Computed values

Crystal, Symmetry, Theory, Lattice parameter along the a axis [Å], Unit-cell parameter b [Å], Length of lattice vector c [Å], Mass density [g cm⁻³], Average nearest-neighbour interatomic distance [Å], Angle between the a and c axes of the conventional cell [°]
ordered In0.5Ga0.25Al0.25N, "Cm, no. 8", GGA-PBE, 12.37, 3.360, 5.869, 5.886, 1.993, 117.9